{"formula": "Sc3Hf2ZrIr6", "sg": "Cmmm, No. 65", "xc": "DFT-PBEsol", "calculated energy band gap [eV]": 0.00}
{"formula": "cotunnite hafnium dioxide", "case": "(010) facet, 8.2 Å slab", "xc": "r²SCAN+rVV10", "calculated energy band gap [eV]": 4.34, "experiment": "bulk HfO2 (phase not stated): band gap = 5.8 eV"}
{"formula": "SnInS2Br", "sg": "P2_1/m, No. 11", "case": "free-standing 2D crystal, 2L", "xc": "DFT-HSE06", "calculated energy band gap [eV]": 2.26}
{"formula": "LaCu2P2", "sg": "P4/nmm, No. 129", "xc": "r²SCAN+SOC", "calculated energy band gap [eV]": 0.00}
{"formula": "LaZn2As2", "case": "(10-11) thin film, approximately 10 Å thick, indexed in the ordered unit cell, with Ga on the outermost Zn sites", "xc": "DFT-HSE06", "calculated energy band gap [eV]": 0.00}
{"formula": "Ba5P4", "sg": "Cmce, No. 64", "case": "(001) facet, 4.2 Å slab", "xc": "DFT-HSE06", "calculated energy band gap [eV]": 0.65}
{"formula": "Sr3CaCu2Sb2", "sg": "P-4m2, No. 115", "xc": "DFT-HSE06", "calculated energy band gap [eV]": 0.39}
{"formula": "La5PtZn4", "sg": "P4/mmm, No. 123", "case": "(110) facet, 10.4 Å slab", "xc": "HSE03", "calculated energy band gap [eV]": 0.00}
{"formula": "Ta2Nb9", "sg": "C2/m, No. 12", "xc": "DFT-HSE06", "calculated energy band gap [eV]": 0.00}
{"formula": "YInSe3", "sg": "R3m, No. 160", "case": "free-standing 2D crystal, 3L", "xc": "r²SCAN+D3(BJ)", "calculated energy band gap [eV]": 0.00}
{"formula": "Sn2SSe", "sg": "Pmc2_1, No. 26", "case": "free-standing 2D crystal, 2L", "xc": "HSE06@PBE", "calculated energy band gap [eV]": 1.27}
{"formula": "MnGaGe", "sg": "I4/mmm, No. 139", "case": "(100) facet, 7.8 Å slab", "xc": "DFT-HSE06", "calculated energy band gap [eV]": 0.00}
{"formula": "InSe2", "sg": "C2/m, No. 12", "case": "free-standing 2D crystal, 1L", "xc": "HLE16", "calculated energy band gap [eV]": 1.14}
{"formula": "TiIrCuAl", "sg": "F-43m, No. 216", "case": "(110) facet, 10.7 Å slab", "xc": "DFT-HSE06", "calculated energy band gap [eV]": 0.00}
{"formula": "calcium diiodide", "sg": "R-3m, No. 166", "case": "free-standing 2D crystal, 4L", "xc": "HSEsol", "calculated energy band gap [eV]": 4.72, "experiment": "bulk CaI2 (P-3m1): band gap = 6.0 eV"}
{"formula": "CaIr2B2", "sg": "Fddd, No. 70", "case": "(010) facet, 9.2 Å slab", "xc": "rMS-RPBEl", "calculated energy band gap [eV]": 0.00}
{"formula": "IrNiGe2", "sg": "Pmc21", "case": "(110) surface, 9.1 Å film", "xc": "DFT-HSE06", "calculated energy band gap [eV]": 0.00}
{"formula": "CaAuAl", "sg": "P-62m, No. 189", "case": "(10-10) facet, 12.3 Å slab", "xc": "SOGGA", "calculated energy band gap [eV]": 0.00}
{"formula": "Hf6PtP2", "sg": "P-62m", "case": "(10-10) surface, 12.7 Å film", "xc": "MS-B86bl", "calculated energy band gap [eV]": 0.00}
{"formula": "Ti4N3", "sg": "I4/mmm", "case": "(100) surface, 8.4 Å film", "xc": "HISS", "calculated energy band gap [eV]": 0.00}
{"formula": "NbRu3", "sg": "I4/mmm", "case": "(100) surface, 3.8 Å film", "xc": "SOGGA", "calculated energy band gap [eV]": 0.00, "experiment": "bulk NbRu3 (phase not stated): band gap = 0 eV (a metal, no gap)"}
{"formula": "Cr4Ni", "sg": "Fmmm", "xc": "vdW-DF2", "calculated energy band gap [eV]": 0.00}
{"formula": "Hf2TaSe4Te2", "sg": "C2/m, No. 12", "case": "free-standing 2D crystal, 2L", "xc": "r²SCAN+D3(BJ)", "calculated energy band gap [eV]": 0.00}
{"formula": "Ba4Mg4AsP3O2", "sg": "Amm2, No. 38", "xc": "M06-SX", "calculated energy band gap [eV]": 1.01}
{"formula": "Al5PSb3As", "sg": "Cm, No. 8", "xc": "HSE06@PBE", "calculated energy band gap [eV]": 1.39}
{"formula": "NaLiNiO2", "sg": "P3m1, No. 156", "xc": "DFT-r2SCAN", "calculated energy band gap [eV]": 0.00}
{"formula": "Ag3Au3Cu", "sg": "Imm2, No. 44", "xc": "BEEF-vdW", "calculated energy band gap [eV]": 0.00}
{"formula": "CrTiSiN", "sg": "R3m, No. 160", "xc": "HISS", "calculated energy band gap [eV]": 0.00}
{"formula": "BaPt2GeBi", "sg": "P2_1/m, No. 11", "case": "(100) facet, 9.5 Å slab", "xc": "HISS", "calculated energy band gap [eV]": 0.00}
{"formula": "BaAu2SnS4", "sg": "I222, No. 23", "case": "(010) facet, 3.8 Å slab", "xc": "DFT-HSE06", "calculated energy band gap [eV]": 2.90}
{"formula": "WFePt2", "sg": "I4/mmm, No. 139", "case": "(100) facet, 5.7 Å slab", "xc": "DFT-HSE06", "calculated energy band gap [eV]": 0.00}
{"formula": "GeSi5", "sg": "P2/c, No. 13", "case": "(001) facet, H-capped slab of thickness 12.3 Å", "xc": "DFT (LDA)", "calculated energy band gap [eV]": 1.03}